Simulation summary

crystal  symmetry  case  functional  remark  result
m-hafnia  -  defect pair of a substitutional N impurity at the O site and a substitutional Si impurity at the Hf site  HSE  some electrons of N_O–Si_Hf(-2) may be the host's own  binding energy (positive if they attract) (N_O(-1) + Si_Hf(-1) → N_O–Si_Hf(-2)) -0.22 eV
zinc blende aluminum arsenide  F-43m  defect pair of a substitutional C impurity at the As site and a H interstitial  r²SCAN  -  binding energy (positive if they attract) (C_As(-1) + H_i(+1) → C_As–H_i(0)) 1.19 eV; binding energy (positive if they attract) (C_As(-1) + H_i(-1) → C_As–H_i(-2)) 0.01 eV